| Formula | Symmetry | System | Functional | Remark | Result |
|---|---|---|---|---|---|
| Mn2VPO7 | No. 8 | neutral Li_i, 33-atom cell | HSE06 | - | largest displacement of a host atom 0.879 Å |
| Ta2RuSi2 | No. 12 | Ge_Si, 1 in 12 | rev-vdW-DF2 | - | calculated ε(lowest unoccupied) − ε(highest occupied) 0.000 eV |
| FeCuSb2Te2 | No. 26 | - | r²SCAN | not the ground state | bulk modulus B0 49 GPa |
| Y2NiZnO6 | R-3 | (11-20) surface, 10.9 Å film | HSE06 | - | ionization potential (IP) 7.31 eV |
| Cd4Hg2Se3Te3 | P3m1 | Ag substituting for Hg (next to 1 Se and 3 Te), 1 in 6 | r²SCAN | - | a-axis length 4.467 Å; c lattice constant 22.03 Å; mean dopant–neighbour distance over the 4 closest atoms 2.704 Å; relative change in volume per atom -0.994 % |
| Ba2CoGe2O7 | P-421m | neutral Co-on-Ge antisite, 24-atom cell | HSE06 | doubtful | calculated maximum bandgap in the neighbourhood of the Fermi energy 0.863 eV |
| Mn2RuC6N6 | No. 162 | neutral V_N, 30-atom cell | r²SCAN | doubtful | mean outward displacement of first-shell atoms from the defect site -0.246 Å; largest displacement of a host atom 1.034 Å |
| ScCoPdAl | No. 216 | neutral Co_Al, 32-atom cell, from the pure elements | PBEsol | - | formation energy E_f 2.27 eV |
| LaIrAl2 | No. 63 | (001) surface plane, 3.7 Å film | r²SCAN | - | density of states within about 0.2 eV of the Fermi energy 0.908 states/eV per atom |
| MgLaZn2In | No. 119 | neutral Zn_Mg, 25-atom cell | LDA | - | density of states within about 0.4 eV of the Fermi energy 0.537 states/eV per atom |
| CsCl-type SmRh | - | (110) surface plane, 4.8 Å film | PET-OMat-S (machine-learned potential) | - | surface formation energy 0.92 J/m^2 |
| Zr2N2O | No. 139 | - | HSE06 | - | formation energy from the elements -2.27 eV atom⁻¹ |
| TaNb2Mo3 | No. 38 | (010) surface plane, 4.8 Å film | HSE06 | doubtful: it includes the strain energy of another functional's geometry | surface formation energy 3.17 J/m^2 |
| Sc4BiSbS2 | C2/c | - | r²SCAN | - | mean interatomic distance between antimony and its 6 nearest neighbouring atoms 2.917 Å; mean interatomic distance between bismuth and its 6 nearest neighbouring atoms 2.952 Å |
| YMg7C8N16 | No. 12 | close pair | HISS | doubtful: it includes the strain energy of another functional's geometry | pair interaction energy (negative = attractive) -1.200 eV |
| TaW3Mo4Ru4Pt4 | Immm | - | r2SCAN+SOC | doubtful: it includes the strain energy of another functional's geometry | energy relative to the composition-weighted average of WMoRuPt and TaMoRuPt in their Pmmm forms -4.047 meV/atom |
| Mg2AuIn | No. 123 | - | optB88-vdW | - | density of states within about 0.4 eV of the Fermi energy 0.346 states/eV per atom |
| Mg3Hf3Zr | P63/m | neutral Zr-on-Mg antisite, 28-atom cell, from the pure elements | PBEsol | - | formation energy E_f -0.08 eV |
| Ca2Ti3O8 | No. 12 | - | HSE06 | - | a-axis length 11.14 Å; b-axis lattice constant 6.056 Å; c lattice constant 5.040 Å; crystallographic density Dx 3.667 g/cm³; average nearest-neighbour interatomic distance 1.977 Å; lattice parameter β (conventional cell) 110.5 deg |
| Nb3GaC | Cmcm | - | MS2 | - | density of states within about 0.4 eV of the Fermi energy 0.433 states/eV per atom |
| KMnCO3F | No. 188 | Cr_Mn, 1 in 6 | DD-r2SCANH | not the ground state | calculated maximum bandgap in the neighbourhood of the Fermi energy 6.340 eV; calculated ε(lowest unoccupied) − ε(highest occupied) 6.340 eV; M_tot per cell 29 Bohr magnetons; largest atomic spin magnetic moment 4.473 Bohr magnetons |
| Fr2WOCl5 | I4mm | (100) surface, 3.6 Å film | r2SCAN+rVV10 | - | surface formation energy 0.20 J/m^2 |
| Rh2CoSe6 | - | (100)-oriented film, about 9 Å thick (on the ordered crystal's own axes), with Te for the outermost Se | HSE06 | - | WF 4.76 eV |
| Sc4Hf3ZrIr4Co4 | No. 215 | - | PBEsol | - | formation energy from the elements -0.68 eV atom⁻¹ |